Calculated properties

According to r2SCAN on r2SCAN+rVV10 geometries, a surface Rh atom (bonded to 9 Rh, and to In of the adsorbate; level with the adsorbate-free surface's top heavy atom; one of 3 alike) beside the adsorbed product of the step InMe3 → InMe2* + Me* on bare Rh(111) surface (coverage 1.01 per nm²) (remark: the product may have lower forms) has a Rh Bader charge (ground state) of -0.18 e and a Bader charge on Rh in the core-hole state, including the charge of the hole of -0.27 e. At the r2SCAN with half a core hole level, an O atom (of a hydroxyl; neighbours Ga at 1.91 Å (which has 5 O), Zn at 2.08 Å (5 O); H at 0.971 Å; 0.97 Å from the defect) at interstitial H (charge +1; as a hydroxyl; nearest metals Ga at 2.4 Å, Zn at 2.5 Å, Ga at 2.5 Å, Ga at 2.8 Å and In at 2.9 Å) in amorphous 2:2:1 indium-gallium-zinc oxide (1 eV broadening, energy scale calibrated to ZnO's measured peak) (remark: such values missed their lab check; a learned potential made the glass; includes a lasting rearrangement of the glass) shows an O K-edge absorption threshold (taken at a cross-section of 0.25 Mb) of 533.97 eV, a centroid energy of the O K-edge absorption spectrum between 528 and 548 eV of 540.48 eV, an O K-edge XAS peak position (1st of 4 peaks) of 537.5 eV, a photon energy of O K-edge absorption peak 2 of 4 of 540.7 eV, an energy of the 3rd of 4 absorption maxima at the oxygen K edge of 542.8 eV and an energy of the 4th of 4 peaks in the oxygen K-edge X-ray absorption spectrum of 546.8 eV. At the DD-RSH-CAM level, Al on In's site in bixbyite In2O3 in Ia-3 (on the 8a site with 6 O neighbours at a mean 2.18 Å) (remark: the carriers may be the host's own; a charge may not be stable; the host's gap may be too wide) shows an ε(0/+2) − Ev of 1.43 eV and an Ec − ε(0/+2) of 2.24 eV. According to r2SCAN+rVV10//rev-vdW-DF2, adsorbed Si₃H₈ on Si-terminated tetragonal MoSi₂(112) (remark: the same calculation in rev-vdW-DF2 missed its lab check) has an E_ads (negative if bound) of -0.53 eV and a ΔE_form (ref. SiH₄(g) and H₂(g)) of -0.34 eV. At the DFT-r2SCAN level, Cu on Si's site in Mo3Si in Pm-3n shows a point-defect relaxation volume from a 216-site supercell calculation of -0.2 Å3, a d_min(defect–Mo) of 2.73 Å and a Bader charge of the Cu defect atom of -0.48 e. According to DD-PBE0, hydrogen interstitial (H_i) in a-In-Ga-Zn-O with In:Ga:Zn = 3:1:1 (remark: a learned potential made the glass; not checked against measurements; in r2SCAN it would probably ionise first at some sites) has a SD over sites of the lowest one-hop barrier, H moving among the metal atoms, q = -1 of 0.30 eV. At the a collision-limit estimate on r2SCAN-D4//PBE0-D3(BJ) level, the gas-phase reaction [Ti(SH)4]2 → 2 Ti(SH)4 (remark: not checked against measurements; at the collision or kT/h limit) shows a log₁₀ of the upper-bound high-pressure-limit rate coefficient in s⁻¹ at 200 °C of 13.0 and a log₁₀ of the upper-bound high-pressure-limit rate coefficient in s⁻¹ at 300 °C of 13.1. At the r2SCAN+rVV10 + transition-state theory with a kT/h prefactor level, a Si dangling bond (backed by two Si and one Ge, a model of the Pb1 centre) near the interface of SiO₂ on Si₀.₇₅Ge₀.₂₅(001) with the in-plane lattice parameter of the Si₀.₇₅Ge₀.₂₅ fixed to that of Si (1.0 Å into the Si0.75Ge0.25 from interface 1, total charge 0, reaction: Si• + H2 → Si-H + H) (remark: one path at one site in one model; the same calculation in HSE06 missed its lab check) shows a log₁₀ of the forward reaction rate (s⁻¹) including zero-point energy at 125 °C of -0.9 and a log₁₀ of the forward reaction rate (s⁻¹) including zero-point energy at 400 °C of 5.0. At the r2SCAN+rVV10 level, a free-standing (111) film of 4 cation layers cut from polar orthorhombic (Pca21) ZrO2 (polar axis c, with 1 × (OH⁻ added on the positive face and H⁺ added on the negative face) per 46 Å² cell) (remark: not checked against measurements) shows a cation sublattice layer spacing L1–L2 (L1 at the positive face of the polarization P) of 2.976 Å, a cation sublattice layer spacing L2–L3 (L1 at the positive face of the polarization P) of 2.964 Å and a cation sublattice layer spacing L3–L4 (L1 at the positive face of the polarization P) of 2.952 Å. According to r2SCAN+rVV10, the reaction Si-O + HCl → Si-Cl + H-O of one molecule with one Si-O bond in porous organosilicate glass (SiCOH) with a CH3:Si ratio of 2:3 (Si₂₇C₁₈O₄₅H₅₄ model) (at one 1.62 Å bond picked as typical, with the attacked Si bonded to 3 O and 1 C, and the leaving O to 2 Si at an angle of 141° to the bond, in the product) (remark: the glass is a bond-switching model) has a QTAIM charge of the attacked Si center of 3.06 e, a net atomic charge of the leaving O from Bader analysis of -1.49 e, a q_Bader(Cl of the molecule) of -0.76 e and an AIM charge on the hydrogen atom being transferred of 0.67 e. At the optB88-vdW//rev-vdW-DF2 level, O(ads) on Mo(110) (remark: the same calculation in rev-vdW-DF2 missed its lab check) shows a ΔE_form (ref. H₂O(g) and H₂(g)) of -1.91 eV. At the rev-vdW-DF2 level, W(CH₂)(CH₃)(a) → W(CH₃)(a) + CH₂(a) on the tungsten (110) surface shows a d(W–C) at the transition state for the bond being cleaved of 2.98 Å, an absolute value of the transition-state imaginary frequency, frozen slab of 155 cm^-1, a transition-state net Bader charge of the adsorbate of -0.81 e and a ZPE correction to the forward barrier of -0.02 eV. According to r2SCAN+rVV10//rev-vdW-DF2, the NiSi(010) surface step SiH₂(ad) → SiH(ad) + H(ad) (Ni/Si-terminated, cell edges b < a < c) (remark: not checked against measurements) has a reaction energy with each species adsorbed separately of -0.13 eV. At the DFT-HSE06 level, oxygen interstitial (O_i) in a-In-Ga-Zn-O with In:Ga:Zn = 1:3:2 (at a site where it rests at charge 0 as a peroxide ion, with O bonded to Ga at 1.92 Å, Zn at 2.12 Å, and O bonded to Ga at 1.89 Å, Zn at 2.00 Å) (remark: a learned potential made the glass; not checked against measurements, and a related check on crystals missed; the RPA puts such levels lower in energy; one site in one model) shows an Ec − ε(-2/0) of 1.09 eV. At the harmonic transition-state theory on RPBE//rev-vdW-DF2 level, CF₂C(O)CHC(CF₃)O* → CF₃CCHC(CF₂)O* + O* on the Al-terminated θ-CuAl₂(001) surface (remark: further bonds break past the saddle) shows a decadic logarithm of the forward rate coefficient in s⁻¹ at 200 °C of 10.6, a decadic logarithm of the forward rate coefficient in s⁻¹ at 300 °C of 11.1, a decadic logarithm of the forward rate coefficient in s⁻¹ at 400 °C of 11.4 and a log10 of the reverse rate constant in s⁻¹ at 300 °C, per site at unit coverages of -2.1. According to PBE0-D3(BJ)//ωB97X-D3(BJ), the gas-phase atomization of CaCl to Ca + Cl (remark: not checked against measurements) has a bond dissociation energy (BDE) at 0 K of 4.29 eV.